Simulation summary

bare TiN(100), RuO4 adsorbed on a full inhibitor layer of methanesulfonic acid (bound by MeSO3H → CH3SO3* + ½ H2; 5.6 per nm²), 1.78 nm² cell | optB88-vdW//r²SCAN+rVV10 (remark: not checked against measurements; its electronic state is in doubt; the adsorbed precursor is ionized, so this holds only at about one per cell) | molecular adsorption energy (negative if bound): -0.75 eV
hydroxylated m-HfO2(-111) (2.3 terminal OH/nm², 2.3 bridging OH/nm²), bis(cyclopentadienyl)ruthenium adsorbed, surface cell area 1.31 nm² | optB88-vdW//r²SCAN+rVV10 (remark: not checked against measurements; the reference surface relaxed to a lower form) | molecular adsorption energy (negative if bound): -0.83 eV
a-Al2O3 (7.2 OH/nm²), H2 adsorbed on a full inhibitor layer of butyl(dimethylamino)dimethylsilane (bound by SiMe2(nBu)(NMe2) + H* → SiC6H15* + C2H7N; 2.7 per nm²), surface cell area 1.11 nm² | HSE06-D3(BJ)//r²SCAN+rVV10 (remark: r2SCAN+rVV10 missed its lab check on layers' densities and losses; one patch of a glass that a learned potential made; the slab has a lower form) | molecular adsorption energy (negative if bound): -0.08 eV
bare TaN(100) (cubic, distorted), MoO2Cl2 adsorbed on a full inhibitor layer of acetic acid (bound by AcOH → C2H3O2* + ½ H2; 5.2 per nm²), surface cell area 1.54 nm² | rev-vdW-DF2//r²SCAN+rVV10 (remark: not checked against measurements; the adsorbed precursor is ionized, so this holds only at about one per cell; the ideal slab's distortion is peculiar to this cell) | molecular adsorption energy (negative if bound): -0.84 eV
bare Cu(111), bis(2,4-dimethylpentadienyl)ruthenium adsorbed on a full inhibitor layer of butanethiol (bound by BuSH → C4H9S* + ½ H2; 6.1 per nm²), less one molecule per cell,, 1.48 nm² cell | r²SCAN+rVV10 (remark: not checked against measurements) | molecular adsorption energy (negative if bound): -0.63 eV
amorphous TiO2 with 4.1 OH per nm², carrying the product of Ru(acac)2(CO)2 → Ru(acac)2(CO)* + CO, H2 adsorbed, 1.46 nm² cell | HSE06-D3(BJ)//r²SCAN+rVV10 (remark: not checked against measurements; one patch of a glass that a learned potential made) | molecular adsorption energy (negative if bound): -0.10 eV
Si(100)-(2×1), with one H on each dimer atom, carrying the product of Si-H* + Mo(NMe2)4 → Si-Mo(NMe2)3* + HNMe2, H2 adsorbed, 1.18 nm² cell | optB88-vdW//r²SCAN+rVV10 (remark: not checked against measurements; the precursor's own reaction is doubtful) | molecular adsorption energy (negative if bound): -0.22 eV
(2×1)-O/W(110) with 1/2 ML of O at 3-fold sites, bis(cyclopentadienyl)ruthenium adsorbed, surface cell area 1.13 nm² | r²SCAN+rVV10 (remark: not checked against measurements) | molecular adsorption energy (negative if bound): -0.79 eV
amorphous Si3N4, surface groups: 4.3 NH2/nm² + 4.3 NH/nm², H2O adsorbed on a full inhibitor layer of 2,2,6,6-tetramethyl-3,5-heptanedione (enol) (bound by Hthd + NH2* → C11H19O2* + NH3; 1.7 per nm²), surface cell area 1.16 nm² | rev-vdW-DF2//r²SCAN+rVV10 (remark: r2SCAN+rVV10 missed its lab check on layers' densities and losses; one patch of a glass that a learned potential made; the slab has a lower form) | molecular adsorption energy (negative if bound): -0.31 eV
clean ruthenium (0001) surface, bis(1-dimethylamino-2-propoxo)copper adsorbed, surface cell area 1.57 nm² | optB88-vdW//r²SCAN+rVV10 (remark: not checked against measurements; the adsorbed molecule has a nearly broken bond) | molecular adsorption energy (negative if bound): -4.17 eV
α-cristobalite SiO2(101) surface with a single-silanol density of 4.9 nm⁻², tricarbonyl(trimethylenemethane)ruthenium adsorbed on a full inhibitor layer of (dimethylamino)trimethylsilane (bound by SiMe3(NMe2) + H* → SiC3H9* + C2H7N; 2.5 per nm²), less one molecule per cell,, surface cell area 1.63 nm² | rev-vdW-DF2//r²SCAN+rVV10 (remark: not checked against measurements) | molecular adsorption energy (negative if bound): -0.63 eV
clean platinum (111) surface, (1,3-cyclohexadiene)(p-cymene)ruthenium adsorbed, surface cell area 1.07 nm² | optB88-vdW//r²SCAN+rVV10 (remark: not checked against measurements; crowded by its periodic images; its electronic state is in doubt; the adsorbed molecule has a nearly broken bond) | molecular adsorption energy (negative if bound): -2.83 eV
bare Mo(110), MoCl5 adsorbed on a full inhibitor layer of 1-hexene (bound by BuCHCH2 → BuCHCH2*; 3.3 per nm²), less one molecule per cell,, 1.54 nm² cell | r²SCAN+rVV10 (remark: not checked against measurements; the inhibitors move aside, over an unknown barrier) | molecular adsorption energy (negative if bound): -6.43 eV
a-InGaZnO4 (6.9 OH/nm²), bis(cyclopentadienyl)ruthenium adsorbed, surface cell area 1.16 nm² | optB88-vdW//r²SCAN+rVV10 (remark: not checked against measurements; one patch of a glass that a learned potential made; the slab has a lower form) | molecular adsorption energy (negative if bound): -1.07 eV
model native oxide of W: a-WO3, 4.1 OH nm⁻², H2O adsorbed on a full inhibitor layer of trimethoxy(propyl)silane (bound by Si(nPr)(OMe)3 + H* → SiC5H13O2* + CH4O; 2.0 per nm²), surface cell area 1.46 nm² | HSE06-D3(BJ)//r²SCAN+rVV10 (remark: r2SCAN+rVV10 missed its lab check on layers' densities and losses; one patch of a glass that a learned potential made) | molecular adsorption energy (negative if bound): -0.30 eV